First-principles data

We ran G0W0 from r²SCAN (with r²SCAN's spin-orbit coupling added) on Mg2GaSbN4 in Pc and found that its calculated least direct gap by G0W0 with spin-orbit coupling is 3.26 eV and its calculated excess of the least direct gap over the band gap by G0W0 with spin-orbit coupling is 0.00 eV.
When Ba2Ag2Te3 in R-3m is calculated with G0W0 from r²SCAN (with r²SCAN's spin-orbit coupling added), the calculated least direct gap by G0W0 with spin-orbit coupling is 2.15 eV and the calculated excess of the least direct gap over the band gap by G0W0 with spin-orbit coupling is 0.03 eV.
We ran G0W0 from r²SCAN (with r²SCAN's spin-orbit coupling added) on KSbTe2 in R-3m and found that its calculated least direct gap by G0W0 with spin-orbit coupling is 1.55 eV and its calculated excess of the least direct gap over the band gap by G0W0 with spin-orbit coupling is 0.38 eV.
We ran G0W0 from r²SCAN (with r²SCAN's spin-orbit coupling added) on Pb₃GeO₅ in P2₁, no. 4 and found that its calculated least direct gap by G0W0 with spin-orbit coupling is 3.62 eV and its calculated excess of the least direct gap over the band gap by G0W0 with spin-orbit coupling is 0.03 eV.
We ran G0W0 from r²SCAN (with r²SCAN's spin-orbit coupling added) on Bi6WO12 in R-3 and found that its calculated least direct gap by G0W0 with spin-orbit coupling is 3.49 eV and its calculated excess of the least direct gap over the band gap by G0W0 with spin-orbit coupling is 0.41 eV.
When Mg₂Ga₂O₅ in Ima2, no. 46 is calculated with G0W0 from r²SCAN (with r²SCAN's spin-orbit coupling added), the calculated least direct gap by G0W0 with spin-orbit coupling is 4.68 eV and the calculated excess of the least direct gap over the band gap by G0W0 with spin-orbit coupling is 0.00 eV.
When Sr₃Ga₂As₄ in C2/c, no. 15 is calculated with G0W0 from r²SCAN (with r²SCAN's spin-orbit coupling added), the calculated least direct gap by G0W0 with spin-orbit coupling is 1.70 eV and the calculated excess of the least direct gap over the band gap by G0W0 with spin-orbit coupling is 0.10 eV.
We ran G0W0 from r²SCAN (with r²SCAN's spin-orbit coupling added) on Ruddlesden–Popper Li₂SrTa₂O₇ in I4/mmm, no. 139 and found that its calculated least direct gap by G0W0 with spin-orbit coupling is 4.72 eV and its calculated excess of the least direct gap over the band gap by G0W0 with spin-orbit coupling is 0.48 eV.
When ZnSnSbP in I2₁2₁2₁, no. 24 is calculated with G0W0 from r²SCAN (with r²SCAN's spin-orbit coupling added), the calculated least direct gap by G0W0 with spin-orbit coupling is 0.32 eV and the calculated excess of the least direct gap over the band gap by G0W0 with spin-orbit coupling is 0.00 eV.
When Zn₃PI₂Br in Pm, no. 6 is calculated with G0W0 from r²SCAN (with r²SCAN's spin-orbit coupling added), the calculated least direct gap by G0W0 with spin-orbit coupling is 3.04 eV and the calculated excess of the least direct gap over the band gap by G0W0 with spin-orbit coupling is 0.00 eV.
When BiSeCl in Pnma, no. 62 is calculated with G0W0 from r²SCAN (with r²SCAN's spin-orbit coupling added), the calculated least direct gap by G0W0 with spin-orbit coupling is 2.21 eV and the calculated excess of the least direct gap over the band gap by G0W0 with spin-orbit coupling is 0.00 eV.
We ran G0W0 from r²SCAN (with r²SCAN's spin-orbit coupling added) on Pb5Zr2Ti3O15 in Pmm2 and found that its calculated least direct gap by G0W0 with spin-orbit coupling is 3.80 eV and its calculated excess of the least direct gap over the band gap by G0W0 with spin-orbit coupling is 0.06 eV.
When AgCd₂InS₄ in Cm, no. 8 is calculated with G0W0 from r²SCAN (with r²SCAN's spin-orbit coupling added), the calculated least direct gap by G0W0 with spin-orbit coupling is 1.28 eV and the calculated excess of the least direct gap over the band gap by G0W0 with spin-orbit coupling is 0.00 eV.
We ran G0W0 from r²SCAN (with r²SCAN's spin-orbit coupling added) on Mg₂CdSeS₂ in Cmc2₁, no. 36 and found that its calculated least direct gap by G0W0 with spin-orbit coupling is 4.07 eV and its calculated excess of the least direct gap over the band gap by G0W0 with spin-orbit coupling is 0.00 eV.
When Tl2ThTe3 in C2/m is calculated with G0W0 from r²SCAN (with r²SCAN's spin-orbit coupling added), the calculated least direct gap by G0W0 with spin-orbit coupling is 2.67 eV and the calculated excess of the least direct gap over the band gap by G0W0 with spin-orbit coupling is 0.58 eV.
We ran G0W0 from r²SCAN (with r²SCAN's spin-orbit coupling added) on ZnSiAsP in I212121 and found that its calculated least direct gap by G0W0 with spin-orbit coupling is 1.98 eV and its calculated excess of the least direct gap over the band gap by G0W0 with spin-orbit coupling is 0.06 eV.
When Mg₃BN₃ in P4/mmm, no. 123 is calculated with G0W0 from r²SCAN, the calculated least direct gap by G0W0 with spin-orbit coupling is 2.14 eV and the calculated excess of the least direct gap over the band gap by G0W0 with spin-orbit coupling is 0.23 eV.
We ran G0W0 from r²SCAN on KLiSi₂O₅ in P2₁, no. 4 and found that its calculated least direct gap by G0W0 with spin-orbit coupling is 8.62 eV and its calculated excess of the least direct gap over the band gap by G0W0 with spin-orbit coupling is 0.09 eV.
When Ca4HfN4 in P-1 is calculated with G0W0 from r²SCAN (with r²SCAN's spin-orbit coupling added), the calculated least direct gap by G0W0 with spin-orbit coupling is 2.44 eV and the calculated excess of the least direct gap over the band gap by G0W0 with spin-orbit coupling is 0.13 eV.
We ran G0W0 from r²SCAN (with r²SCAN's spin-orbit coupling added) on AlAsSe3 in P21 and found that its calculated least direct gap by G0W0 with spin-orbit coupling is 2.44 eV and its calculated excess of the least direct gap over the band gap by G0W0 with spin-orbit coupling is 0.07 eV.
We ran G0W0 from r²SCAN (with r²SCAN's spin-orbit coupling added) on In₄Te₃ in Pnnm, no. 58 and found that its calculated least direct gap by G0W0 with spin-orbit coupling is 0.55 eV and its calculated excess of the least direct gap over the band gap by G0W0 with spin-orbit coupling is 0.00 eV.
We ran G0W0 from r²SCAN (with r²SCAN's spin-orbit coupling added) on Mg₂Zn₃SeS₄ in Cm, no. 8 and found that its calculated least direct gap by G0W0 with spin-orbit coupling is 3.80 eV and its calculated excess of the least direct gap over the band gap by G0W0 with spin-orbit coupling is 0.00 eV.
We ran G0W0 from r²SCAN (with r²SCAN's spin-orbit coupling added) on SrCaYBiO₆ in P2₁, no. 4 and found that its calculated least direct gap by G0W0 with spin-orbit coupling is 4.60 eV and its calculated excess of the least direct gap over the band gap by G0W0 with spin-orbit coupling is 0.15 eV.
When TlGeI₃ in Pnma, no. 62 is calculated with G0W0 from r²SCAN (with r²SCAN's spin-orbit coupling added), the calculated least direct gap by G0W0 with spin-orbit coupling is 2.75 eV and the calculated excess of the least direct gap over the band gap by G0W0 with spin-orbit coupling is 0.08 eV.